First-principles data

Task: estimate the r2SCAN meta-GGA result for Ta2OsAl3 (space group P63/mmc).
Answer: energy of the cheapest swap of two unlike atoms 0.33 eV

Q: What does r2SCAN meta-GGA give for Sr8GaAl11O24Se2 (space group P-4)?
A: The bulk modulus is 87 GPa.

Q: What does r2SCAN meta-GGA give for a (211)-oriented Nb7Ga24Sb surface (space group P4/mmm) (remark: perhaps lowered by a distortion)?
A: The surface energy is 0.9 J/m2.

Q: What does r2SCAN meta-GGA give for an O interstitial defect (O_{i}) in SrAg9Ga2 (space group I41/amd)?
A: The binding energy of one added O atom is 2.30 eV, the volume that one added O atom takes up is 6.7 Å³ and the change of the cell's net moment with one O atom added is 0.00 μB.

Task: estimate the r2SCAN meta-GGA result for gadolinium hafnate (space group Fd-3m).
Answer: density 8.90 g/cm³, energy above competing phases -1 meV/atom and cohesive energy 7.49 eV/atom

Q: What does r2SCAN meta-GGA give for Ti6ON5 (space group C2/m)?
A: The density is 5.41 g/cm³, the energy above competing phases is 3 meV/atom, the cohesive energy is 6.65 eV/atom and the states at Fermi level is 0.49 per eV per atom.

Task: estimate the r2SCAN meta-GGA result for the (11-2) surface of Fe7Ni3 (space group C2/m).
Answer: adsorption energy of O by r2SCAN -0.90 eV

Q: What does r2SCAN meta-GGA give for the (11-20) surface of PrPdZn (space group P-62m)?
A: The surface energy is 1.1 J/m2.

Q: What does a calculation of effective masses (r2SCAN on HSE06+D3's structure, without spin-orbit coupling) give for wurtzite-stannite copper cadmium germanium sulfide (space group Pmn21)?
A: The density-of-states mass of the electrons is 0.18 mₑ, the density-of-states mass of the holes is 1.16 mₑ, the mean hole mass is 0.98 mₑ, the electrons' least distance to the next band, among the states near their edge is 0.59 eV, the electron mass in the lightest direction is 0.17 mₑ and the electron mass in the heaviest direction is 0.20 mₑ.

Q: What does r2SCAN meta-GGA give for a (011)-oriented AgC3O5N5 surface (space group P21/c)?
A: The surface energy is 0.1 J/m2.

Q: What does r2SCAN+rVV10 give for Ca2Pd2Bi (space group Immm)?
A: The density is 7.21 g/cm³, the cohesive energy is 3.96 eV/atom and the states at Fermi level is 0.35 per eV per atom.

Task: estimate the r2SCANh result for GaTi7O16 (space group Immm).
Answer: formation energy -3.1 eV/atom